Calculated properties

Co₇Ni₂Ir [C2/m]; DFT (r2SCAN); absolute local spin moment on Co including SOC: 2.00 Bohr magnetons; absolute local spin moment on Ni including SOC: 0.78 Bohr magnetons; absolute local spin moment on Ir including SOC: 0.66 Bohr magnetons; total spin mag. moment incl. SO coupling: 15.23 μB per formula unit
Cs₃CeSb₂Te₆ [C2/m]; r2SCAN+rVV10; absolute local spin moment on Ce including SOC: 1.04 Bohr magnetons
CsPtF₆ [R3̄m]; DFT (r2SCAN); absolute local spin moment on Pt including SOC: 0.21 Bohr magnetons; total spin mag. moment incl. SO coupling: 0.53 μB per formula unit
VRhPt₄ [Cmc2₁]; DFT (r2SCAN); absolute local spin moment on V including SOC: 0.41 Bohr magnetons; absolute local spin moment on Rh including SOC: 0.19 Bohr magnetons; total spin mag. moment incl. SO coupling: 0.06 μB per formula unit
LiPaICl₄ [C2/m]; r2SCAN+rVV10; absolute local spin moment on Pa including SOC: 0.84 Bohr magnetons
Na₂MgNpSe₄ [P2/m]; DFT (r2SCAN); absolute local spin moment on Np including SOC: 2.89 Bohr magnetons
Zr₂Co₃Pt [R3̄m]; DFT (r2SCAN); absolute local spin moment on Zr including SOC: 0.27 Bohr magnetons; absolute local spin moment on Co including SOC: 1.62 Bohr magnetons; total spin mag. moment incl. SO coupling: 3.54 μB per formula unit
Co₂NiPtN [P4/mmm]; DFT (r2SCAN); absolute local spin moment on Co including SOC: 1.76 Bohr magnetons; absolute local spin moment on Ni including SOC: 0.51 Bohr magnetons; absolute local spin moment on Pt including SOC: 0.30 Bohr magnetons; total spin mag. moment incl. SO coupling: 4.49 μB per formula unit